First-principles data

compound & symmetry & functional & remark & bulk modulus [GPa] \\
\hline
IrSnSe & No. 14 & DFT-PBEsol & - & 135 \\
MoTa2NbC4 & P4/mmm & SevenNet-l3i5 (machine-learned potential) & - & 318 \\
AuInGa$_{2}$ & No. 123 & PET-OMat-S (machine-learned potential) & - & 44 \\
W2SiGe & Pmmm & DFT-PBEsol & - & 221 \\
ZnIn3PTe2Se2 & P1 & PET-MAD-S 1.6 (machine-learned potential) & - & 33 \\
Ti3CuZn2 & P4/mmm & MACE-MPA-0 (machine-learned potential) & - & 116 \\
TiMo2AlN4 & P3m1 & DFT-PBEsol & - & 239 \\
Al$_{2}$Ir & No. 123 & DFT-PBEsol & - & 155 \\
Hg8S3SeTe4 & P3m1 & PET-OMat-S (machine-learned potential) & - & 39 \\
La2CuSi & Amm2 & DFT-PBEsol & - & 54 \\
KCd$_{2}$InSe$_{4}$ & No. 121 & DFT-HSE06 & doubtful: it relaxed to a cell whose proportions differ from the given one's by over 8% & 35 \\
YAuZnAl2 & I4mm & MACE-MPA-0 (machine-learned potential) & - & 92 \\
Ta5Pb & Cmmm & DFT-PBEsol & - & 189 \\
Sc$_{2}$ZnO$_{4}$ & No. 160 & MACE-MPA-0 (machine-learned potential) & - & 147 \\
TiTa3Si2 & Fmm2 & DFT-PBEsol & - & 208 \\
YZn2Ge & P4/mmm & DFT (LDA) & - & 93 \\